Simulation summary

## MoV2Si (Ama2, no. 40)
PET-MAD-S 1.6 (machine-learned potential) results
K0: 217 GPa

## GaCoFe4 (P4/mmm, no. 123)
PET-OMat-S (machine-learned potential) results
K0: 135 GPa

## W2CoPt (I4/mmm)
EAM (force field) results
K0: 201 GPa

## Cu4NiPt4 (I4/mmm, no. 139)
DFT-r2SCAN results
K0: 214 GPa